Computed values

At the RPBE//rev-vdW-DF2 level, the cleavage of adsorbed Si2H6 into 2 surface-bound SiH3 fragments on the (211) surface of iridium already carrying 1.6 acetylacetonate groups per square nanometer (1.82 nm² cell, acac: acetylacetonate) (remark: not checked against measurements; it may split as it lands; a bond is so stretched that an adsorbate may be little more than its pieces; the layer rearranges into a higher form than its reference, and a lower one may exist; an adsorbed state may be short-lived; the layer has a lower arrangement that the search missed) shows a ΔE_rxn (species adsorbed separately) of -3.96 eV.